compound & space group & functional & result \\
\hline
Ca$_{2}$MgSbAs & No. 36 & r2SCAN+rVV10 & m$_{e}$* along a 0.15 m_e; electron m* (∥ c) 1.0 m_e; electron m* (∥ b) 1.1 m_e \\
Cu$_{2}$As$_{2}$O$_{7}$ & No. 12 & DFT (r2SCAN) & electron mass 19° off the [101] direction 2.2 m_e; electron m* (∥ b) 2.6 m_e; electron mass 6° off the [10$\bar{1}$] direction 15 m_e \\
Cs2RbAgCl4 & Cmcm & r2SCAN+rVV10 & m$_{e}$* along a 0.41 m_e; electron m* (∥ c) 0.66 m_e; electron m* (∥ b) 0.68 m_e \\
ZrGeTeSe$_{3}$ & No. 36 & r2SCAN+rVV10 & m$_{e}$* along a 0.39 m_e; electron m* (∥ c) 0.47 m_e; electron m* (∥ b) 0.92 m_e \\
RbGeBr$_{3}$ & No. 160 & r2SCAN+rVV10 & conduction-band effective mass parallel to the ab plane 0.35 m_e; electron m* (∥ c) 0.22 m_e \\
RaCo(SO$_{4}$)$_{2}$ & No. 2 & r2SCAN+U & electron m* (∥ b) 29 m_e \\
AlAm$_{2}$TaO$_{6}$ & No. 87 & DFT (r2SCAN) & conduction-band effective mass parallel to the ab plane 1.2 m_e; electron m* (∥ c) 0.72 m_e \\
C$_{16}$H$_{4}$N$_{4}$Cl$_{4}$ & No. 2 & r2SCAN+rVV10 & effective electron mass along a direction 10° from [010] 1.7 m_e; electron effective mass m$_{e}$* at 21° from a 11 m_e; m$_{e}$* (10° from c*) 23 m_e \\